DFT results

LDA+U predicts that MnSn2O2Cl2 (space group C2/m) (up-up-down magnetic order) has a maximum local spin moment of 4.017 Bohr magnetons and a ΔE vs. the calculation with initially parallel spins of -8.113 meV per Mn atom. DFT (LDA) gives Li2MnCl4 (space group I-42m) ((001) plane strained biaxially by +2.4%, remaining dimensions unchanged) a maximum local spin moment of 4.167 Bohr magnetons, a MAE (positive for easy axis) of -0.002 meV per atom, a MAE per unit volume (positive for easy-axis anisotropy) of -0.017 MJ/m³, an orbital moment m_orb of the most strongly magnetic element of 0.006 Bohr magnetons, an E_strained − E_unstrained of 1.347 meV per atom and a mean biaxial stress (tension positive) of 0.703 GPa. DFT-HSE06 predicts that MgNi2O5 (space group Cmcm) (antiferromagnetic order between adjacent (110) planes) has a maximum local spin moment of 1.475 Bohr magnetons. DFT-HSE06 predicts that Hf2TiIrO8 (space group C2/m) (ε_biax = -3% in the (001) plane) has a maximum local spin moment of 0.722 Bohr magnetons. r²SCAN+rVV10 predicts that MnNiV2O7 (space group C2) (under uniaxial strain of -4.5% in the [001] direction, other dimensions fixed) (remark: not the ground state) has a maximum local spin moment of 4.082 Bohr magnetons. DFT-HSE06 predicts that RbCo3O6 (space group C2/m) has a maximum local spin moment of 1.031 Bohr magnetons. RS-DDH gives PbMn2Cl6 (space group P-31m) (uniaxial strain ε = +2% along [0001]) a maximum local spin moment of 4.551 Bohr magnetons. DFT-HSE06 gives NdSb2O4Cl (space group P4/mmm) a maximum local spin moment of 2.827 Bohr magnetons. r²SCAN+D3(BJ) predicts that vanadium oxydibromide (space group Immm) (antiferromagnetic order between adjacent (110) planes) has a maximum local spin moment of 1.017 Bohr magnetons and a total energy referenced to the ferromagnetically initialised calculation of 5.81 meV per V atom. HISS predicts that Na2Li2MoO4 (space group C2/m) (remark: doubtful: differences from other cells or methods may come from unequal k-meshes, smearings or other settings) has a maximum local spin moment of 1.306 Bohr magnetons. DFT-r2SCAN predicts that Pb2Nd2ZnW2O12 (space group R-3) has a maximum local spin moment of 2.670 Bohr magnetons. DFT-HSE06 predicts that OsS2Br12 (space group C2/m) (at 1 gigapascals) has a maximum local spin moment of 1.379 Bohr magnetons.